{"formula": "CuC2N3 (copper(I) dicyanamide)", "sg": "Cmcm", "case": "Fe substitutional on Cu (Fe_Cu), substitution level 1/6", "xc": "r2SCAN+D3(BJ)", "calculated widest gap in the density of states around EF [eV]": 0.851, "calculated energy of the lowest unoccupied state relative to the highest occupied state [eV]": 0.551}